First-principles data

Ba2Ag2ZnO2Se2 [I4/mmm] by SevenNet-0+D3(BJ) (machine-learned potential) (remark: without LO-TO splitting) -> highest zone-center phonon frequency 361 cm-1
trigonal PtZr₂S₂Se₄ [No. 156] by DFT (LDA) (remark: doubtful: it includes the strain energy of another functional's geometry) -> formation energy -1.10 eV/atom
Mo2S3 [P21/m], +0.75% biaxial strain in the (001) plane by DFT (r2SCAN) (remark: doubtful: the average over energy may be far from the value at the Fermi level itself, and can even change the other way) -> density of states within about 0.2 eV of the Fermi level 0.412 states/eV per atom
Rb2CaSe2O8 [R-3m] by OFR2 (remark: doubtful) -> hole mass (harmonic mean over directions) 3.891 m_e
tetragonal VPt₃ intermetallic [No. 139], in the VAg₃ lattice by DFT-PBEsol (remark: doubtful) -> magnetocrystalline anisotropy (positive for an easy axis) -0.024 meV/atom
LiAg2PCl6 [R3] by SevenNet-0+D3(BJ) (machine-learned potential) -> volume 31.2 Å³/atom
Zr2NbB4 [Immm] by DFT (LDA) -> density of states within about 0.2 eV of the Fermi level 0.373 states/eV per atom
cubic iron cobalt nitride (Fe₃CoN₄) [No. 215] by DFT (r2SCAN) -> volume 9.3 Å³/atom
hexagonal ErV₂ intermetallic [No. 191] by MACE-MPA-0 (machine-learned potential) (remark: doubtful: it relaxed to a cell whose proportions differ from the given one's by over 8%) -> volume 18.6 Å³/atom
cubic ScPt₂Cd intermetallic [No. 225] by SevenNet-l3i5 (machine-learned potential) (remark: doubtful: the cell is unstable against strain in DFT) -> elastic constant C11 118.5 GPa, elastic constant C12 146.9 GPa, elastic constant C44 45.77 GPa
tetragonal AgCu intermetallic [No. 123] by DFT-PBEsol -> elastic constant C13 122.8 GPa, elastic constant C33 155.9 GPa, elastic constant C44 67.61 GPa, Poisson's ratio (Hill average) 0.358, longitudinal speed of sound in a polycrystal 4.391 km/s, transverse speed of sound in a polycrystal 2.066 km/s
Co7Ga3 [C2/m] by hybrid DFT (HSE06) (remark: doubtful) -> formation energy -0.27 eV/atom
wurtz-stannite GaCd₂AgS₄, (001) plane strained biaxially by -3% by DFT (r2SCAN) -> hole mass (harmonic mean over directions) 0.505 m_e, energy relative to the unstrained cell 13.89 meV/atom, mean in-plane stress, positive in tension -3.026 GPa
HfZr2GeO8 [I4/mmm] by DFT (r2SCAN) -> density 7.425 g/cm³, mean distance to the nearest neighbour 2.132 Å, lattice constant a 5.008 Å, lattice constant c 10.01 Å, mean distance from the Ge site to its 8 nearest neighbours 2.114 Å
tetragonal ZrNbMn₂ intermetallic [No. 141], (110)-layered antiferromagnetic order by BEEF-vdW -> net magnetic moment 0.00 μB/atom
ordered GeS₀.₅Se₁.₅, freestanding sheet by DFT-PBEsol (remark: doubtful) -> work function 5.70 eV